formula & space group & method & result \\
\hline
CaMg8 & I4/mmm & DFT (r2SCAN) & volume 24.4 Å³ per atom \\
Ga2Ti7O6 & C2/m & DFT (r2SCAN) & volume 11.8 Å³ per atom \\
Co9Si4B2 & I-42m & DFT (r2SCAN) & depth of absorption at 30.4 nm by TDDFT 22.3 nm; depth of absorption at 58.4 nm by TDDFT 7.6 nm; reflectance at 30.4 nm by TDDFT 0.93 %; reflectance at 58.4 nm by TDDFT 24.6 % \\
RhCu4 (01-15) & R-3m & DFT (r2SCAN) & work function 4.88 eV \\